Computed values

Hf(NH)F2* + H* → Hf(NH)F* + HF* on HfN(100) (Hf/N termination) by rev-vdW-DF2 (remark: freeing the products takes more than this barrier; a reactant or product has no intact minimum) → Hf-F separation at the saddle point for the dissociating bond 3.37 Å, d_TS(F-H), forming bond 1.00 Å, magnitude of the TS imaginary frequency with the slab atoms held fixed 71 cm-1, net Bader charge of the adsorbate at the transition state -0.66 e, ZPVE correction to the forward barrier height 0.05 eV